Simulation summary

Crystal & Space group & System & Functional & Remark & Result \\
\hline
Zn on Sn's site in free-standing monolayer SnS (puckered) & - & - & HSE06 & a lower bound, as the guest's own compounds aren't counted; not checked against measurements & neutral defect formation energy under Sn-rich conditions, with μ_Zn referenced to hcp Zn -0.37 eV; neutral defect formation energy under S-rich conditions, with μ_Zn referenced to hcp Zn -1.19 eV \\
Pt(111) with 8.4×10¹⁴ F/cm² on its terrace & - & etch step *PtF4 + *F → PtF5(g) (the Pt is an adatom, and takes F from the terrace), 1.07 nm² cell & RPBE//r²SCAN+rVV10 & not checked against measurements; a higher saddle may lie on the way; its electronic state is in doubt; the open-shell product is less sure & overall barrier height with desorption, max(Ej − Ei) for state j after state i 0.80 eV \\
HNMe2 adsorbed on fluorinated bixbyite Y2O3(111), with 3.1 bridging F per nm² & - & coverage 0.52 per nm², intact & r²SCAN+rVV10 & - & sum of the net atomic Bader charges over the adsorbate 0.02 e; shift in the local vacuum level above the surface upon adsorption -0.28 eV \\
In-Ga-Zn oxide (amorphous, 1:1:2 metal atomic ratio) & - & O atom (bonded to 2 Ga and 1 Zn; 3.27 Å from the defect) at an O vacancy (charge +2; the missing O was bonded to 2 Ga and 1 Zn; nearest metals Ga at 1.7 Å, Zn at 1.9 Å, Ga at 1.9 Å, Zn at 3.3 Å and In at 3.3 Å) & r2SCAN & such values missed their lab check; a learned potential made the glass; the structure isn't a minimum in HSE06; includes a lasting rearrangement of the glass & ¹⁷O quadrupole coupling C_Q (eQV_zz/h) 5.60 MHz; quadrupolar asymmetry parameter ηQ 0.21 \\
bare Cu(111) & - & F atom (bonded to C; one of 3 alike) of intact adsorbed CF3COOH, coverage 1.14 per nm² & r²SCAN ΔSCF on r²SCAN+rVV10 geometries & not checked against measurements; the hole is probably overscreened in this small cell; a charge-transfer final state, so the main line may lie higher & F 1s binding energy shift relative to F bonded to C in gas-phase CF3COOH (work function of the adsorbate-free surface added) -1.31 eV; core-hole screening part of the F 1s CLS relative to F bonded to C in an isolated CF3COOH molecule, with the pre-adsorption surface work function added to the binding energy -1.63 eV \\
substitutional C atom in the top layer of Nb(110) & - & C relaxes off the site & rev-vdW-DF2 & - & height h of C above the top atoms of the bare surface -0.77 Å; C offset from the lattice site 1.26 Å; minimum C–Nb interatomic distance 2.14 Å; Bader net atomic charge Q(C) -1.52 e; max. host atom displacement 0.27 Å \\
Hf0.75Zr0.25O2 in the monoclinic P21/c structure with 1.56% O-site vacancies, uncompensated & - & stress-free, one quasi-random Hf24Zr8O63 cell & r2SCAN & not checked against measurements & shortest lattice parameter of the pseudocubic cell 5.123 Å; intermediate pseudocubic lattice parameter 5.194 Å; longest pseudocubic lattice parameter 5.297 Å \\
dehydrated a-SiO2 surface carrying free OH groups (1.4 per nm²) alongside strained, exposed Si atoms & - & C atom (in C4H13N2Si; bonded to 3 H and N; one of 4 alike) of reacted SiH(NMe2)3 (split into C4H13N2Si (on O) and C2H6N (on Si)), coverage 0.69 per nm² & r²SCAN+rVV10 & one small patch, and a learned potential made the glass; the surface is metastable, as it has a lower form; other products may be lower & length of the shortest carbon–hydrogen bond 1.09 Å; longest C–H bond length 1.10 Å; carbon–nitrogen bond length 1.45 Å; Δz above the uppermost heavy atom of the adsorbate-free surface 2.2 Å \\
clean (110) surface of IrO2 & - & surface O atom (bonded to 3 Ir; 3.2 Å below the surface's top heavy atom; one of 6 alike) & r²SCAN ΔSCF on r²SCAN+rVV10 geometries & its lab check passed, but had no case like this; the thin slab distorts & binding energy Eb of the oxygen 1s level with respect to the Fermi energy after calibration to one experimental line 530.64 eV; oxygen 1s core-electron binding energy shift (ΔCEBE) from the same level in the substrate 0.55 eV; initial-state O 1s chemical shift referenced to the substrate signal 0.47 eV; O 1s final-state shift vs. the substrate line 0.08 eV \\
a 3-atom Pt cluster on Ru(0001), with a quarter layer of O in hcp hollows (2×2) & - & unreacted with the surface & RPBE & the same calculation in r2SCAN+rVV10 missed its lab check & energy of the heaped or upright form less the flat-lying form 0.86 eV \\
regular aluminum-oxygen bond near the interface of amorphous Al2O3 on amorphous InGaZn4O7 & - & 0.9 Å into the amorphous Al2O3 from interface 1, total charge 0, reaction: Al-O + H2 → Al-H + H-O & RPBE & one path at one site in one model; the reactants have a lower arrangement; not checked against measurements & ΔEIS vs. neutral site + H2(g) 1.59 eV \\
amorphous In2O3 & - & O atom (bonded to 3 In; 3.13 Å from the defect) at interstitial H (charge -1; as a hydroxyl; nearest metals In at 2.3 Å, In at 2.6 Å, In at 2.7 Å, In at 2.8 Å and In at 3.0 Å) & LAK on r²SCAN geometries & such values missed their lab check; a learned potential made the glass; it may ionize in a larger cell; metals trap two of the electrons, and in HSE06 such forms are almost never as stable as charge +1; includes a lasting rearrangement of the glass & ¹⁷O quadrupole coupling C_Q (eQV_zz/h) 4.35 MHz \\
bare monoclinic-phase HfO2 (-111) substrate & - & surface Hf atom (bonded to 6 O, and to S of the adsorbate; 1.1 Å below the adsorbate-free surface's top heavy atom) beside intact adsorbed H2S, coverage 0.76 per nm² & r²SCAN on r²SCAN+rVV10 geometries & at best metastable, as a reacted form is lower & Bader effective charge of hafnium in the ground state 2.62 e; net Bader charge of the core-ionized hafnium atom, core-hole charge included 2.72 e \\
a-HfAl2O5 & - & reaction Al-O + HF → Al-F + H-O of one molecule with one Al-O bond, lowest found in a search over such bonds & PBE0-D3(BJ) on r²SCAN+rVV10 geometries & the same calculation in r2SCAN+rVV10 missed its lab check on reaction energies; a learned potential made the glass; the search is unsure in glasses with a metal; includes a lasting rearrangement of the glass & reaction energy relative to the gas-phase molecule and the pristine glass (negative = exothermic) -1.50 eV \\
diamond cubic Si & Fd-3m & Ga on Si's site next to interstitial H, in its lowest form at each charge & r2SCAN & - & algebraically smallest eigenvalue of Pij, the elastic dipole tensor, in the 0 charge state (positive if the crystal expands) 5.8 eV; intermediate eigenvalue of the elastic dipole tensor in charge state 0 (positive for lattice expansion) 6.0 eV; highest principal component of the elastic dipole tensor, P_max (charge state 0, positive for expansion of the host) 8.9 eV \\
polar orthorhombic (Pca21) HfO2 with Zr on 50% of the cation sites, with the dopants filling adjacent cation planes in turn, normal to the polar phase's c axis & - & stress-free, Hf16Zr16O64 cell, uniform polarization reversal through the tetragonal structure & LDA & the same calculation in r2SCAN+rVV10 missed its lab check; real films switch at far lower fields & Ec (intrinsic, max. path slope, forward) 14.5 MV/cm; Ec (intrinsic, max. path slope, backward) 14.5 MV/cm \\